α-cristobalite SiO2 cut along the (101) plane and hydroxylated to 4.9 Q³ Si–OH groups per nm², etch step (*O)2HfF2 + HCl(g) → (*O)HfClF2···*OH (HCl adding across the Hf-O back bond; once the site has reacted with 1 HF; Hf in place of the reacting Si atom; the site also has a dative bond to *OH), cell area 1.63 nm² by transition-state theory on r2SCAN+rVV10 (remark: this method missed its lab check on barriers) → log10 of the reaction rate per free site in s⁻¹ from the gas phase at 1 Torr and 600 °C 4.3, common logarithm of the rate coefficient in s⁻¹ for crossing the barrier from the adsorbed state at 25 °C 10.3, common logarithm of the rate coefficient in s⁻¹ for crossing the barrier from the adsorbed state at 250 °C 11.2, common logarithm of the rate coefficient in s⁻¹ for crossing the barrier from the adsorbed state at 600 °C 11.7
Si(111) surface covered with adsorbed chlorine, reaction GeH4(g) + Cl* → H* + GeH3Cl(g) (exchange with a surface group; the two bonds swap partners) at a surface Si atom, 1.15 nm² supercell by transition-state theory on RPBE//r2SCAN+rVV10 (remark: not checked against measurements) → log10 of the reaction rate per free site in s⁻¹ from the gas at 1 Torr and 400 °C -18.3, log10 of the reaction rate per free site in s⁻¹ from the gas at 1 Torr and 600 °C -13.5, log10 of the reaction rate per free site in s⁻¹ from the gas at 1 Torr and 800 °C -10.4, log10 of the reaction rate per free site in s⁻¹ from the gas at 1 Torr and 1000 °C -8.3
β-Si3N4(0001) with mixed NH2 (6.0 per nm²) and NH (6.0 per nm²) termination, reaction N-H* + Si(nPr)Cl3 → N-Si(nPr)Cl2* + HCl (first ligand exchange), 1.50 nm² supercell by transition-state theory on ωB97M-V//r2SCAN+rVV10 (remark: r2SCAN+rVV10 missed its lab check on barriers) → log10 of the reaction rate per free site in s⁻¹ from the gas at 1 Torr and 100 °C -1.6, log10 of the reaction rate per free site in s⁻¹ from the gas at 1 Torr and 200 °C -1.4, log10 of the reaction rate per free site in s⁻¹ from the gas at 1 Torr and 300 °C -1.3, log10 of the reaction rate per free site in s⁻¹ from the gas at 1 Torr and 400 °C -1.2, log10 of the rate coefficient in s⁻¹ for crossing the barrier out of the adsorbed state at 100 °C 4.4, log10 of the rate coefficient in s⁻¹ for crossing the barrier out of the adsorbed state at 200 °C 6.0
bare Si(001)-2×1 surface with one Sb atom occupying the closest equivalent top-layer position that has no bond to the site, reaction SiH3CH3(g) → SiH2CH3* + H* (dissociative adsorption) at the two atoms of one dimer (bare Si and bare Si), 2.36 nm² supercell by transition-state theory on rev-vdW-DF2//r2SCAN+rVV10 (remark: r2SCAN+rVV10 missed its lab check on barriers) → log10 of the reaction rate per free site in s⁻¹ from the gas at 1 Torr and 400 °C 2.3, log10 of the reaction rate per free site in s⁻¹ from the gas at 1 Torr and 600 °C 2.2, log10 of the reaction rate per free site in s⁻¹ from the gas at 1 Torr and 800 °C 2.2, log10 of the reaction rate per free site in s⁻¹ from the gas at 1 Torr and 1000 °C 2.2, log10 of the rate coefficient in s⁻¹ for crossing the barrier out of the adsorbed state at 400 °C 9.6, log10 of the rate coefficient in s⁻¹ for crossing the barrier out of the adsorbed state at 600 °C 10.1
bare Si(001)-2×1 surface with one Ge atom occupying the closest equivalent top-layer position that has no bond to the site, reaction Si2H6(g) → Si2H5* + H* (dissociative adsorption) at the two atoms of one dimer (bare Si and bare Si), 2.36 nm² supercell by transition-state theory on RPBE//r2SCAN+rVV10 (remark: r2SCAN+rVV10 missed its lab check on barriers) → log10 of the reaction rate per free site in s⁻¹ from the gas at 1 Torr and 400 °C -1.8, log10 of the reaction rate per free site in s⁻¹ from the gas at 1 Torr and 600 °C -1.1, log10 of the reaction rate per free site in s⁻¹ from the gas at 1 Torr and 800 °C -0.6, log10 of the reaction rate per free site in s⁻¹ from the gas at 1 Torr and 1000 °C -0.2
clean (10-10) facet of wurtzite-structure ZnO, ligand transfer O* + SO2Cl2 → O-SO2Cl* + Cl*, which hands Cl to a top Zn atom (originally bonded to 3 O), 1.34 nm² supercell by transition-state theory on RPBE//r2SCAN+rVV10 (remark: not checked against measurements) → log10 of the reaction rate per free site (s⁻¹) from the gas at 1 Torr and 150 °C -9.1, log10 of the reaction rate per free site (s⁻¹) from the gas at 1 Torr and 250 °C -7.2, log10 of the reaction rate per free site (s⁻¹) from the gas at 1 Torr and 350 °C -5.9
biaxially strained (−1.5%) clean Ge(001)-(2×1), reaction SiH2Cl2(g) → SiHCl2* + H* (dissociative adsorption) at the two atoms of one dimer (bare Ge and bare Ge), 2.48 nm² supercell by transition-state theory on RPBE//r2SCAN+rVV10 (remark: r2SCAN+rVV10 missed its lab check on barriers) → log10 of the reaction rate per free site in s⁻¹ from the gas at 1 Torr and 300 °C -6.2, log10 of the reaction rate per free site in s⁻¹ from the gas at 1 Torr and 400 °C -5.1, log10 of the reaction rate per free site in s⁻¹ from the gas at 1 Torr and 500 °C -4.3
(0001) surface of GaN, hydrogen-terminated away from the reaction site, reaction GaCl(g) + NH2* → NH(GaHCl)* (insertion in a surface bond) at a surface Ga atom, H-covered to 0.75 monolayer, next to an H-covered Ga, 1.05 nm² periodic surface cell by transition-state theory on ωB97M-V//r2SCAN+rVV10 (remark: not checked against measurements; the surface rearranged as it relaxed) → log10 of the reaction rate per free site in s⁻¹ from the gas at 1 Torr and 700 °C -4.2, log10 of the reaction rate per free site in s⁻¹ from the gas at 1 Torr and 900 °C -3.0, log10 of the reaction rate per free site in s⁻¹ from the gas at 1 Torr and 1100 °C -2.1, log10 of the rate coefficient in s⁻¹ for crossing the barrier out of the adsorbed state at 700 °C -3.0, log10 of the rate coefficient in s⁻¹ for crossing the barrier out of the adsorbed state at 900 °C -0.2, log10 of the rate coefficient in s⁻¹ for crossing the barrier out of the adsorbed state at 1100 °C 1.8